1. TiTaCo2 in P4/mmm: PBE ρ × λ (directional average) 9.843 10⁻¹⁶ Ω m², ρ0λ within the basal plane 8.207 10⁻¹⁶ Ω m², ρ × λ parallel to the c axis 16.37 10⁻¹⁶ Ω m², Poisson's ratio from the Hill-averaged bulk and shear moduli 0.343, polycrystalline longitudinal sound velocity 5.311 km s⁻¹, transverse elastic wave velocity in the polycrystal 2.595 km s⁻¹